crystal & symmetry & theory & avg. distance from Br to its 14 NNs [Å] & avg. distance from Cl to its 14 NNs [Å] \\
\hline
Ba$_{2}$CN$_{2}$BrCl & Cm & DFT (r2SCAN) & 3.666 & 3.655 \\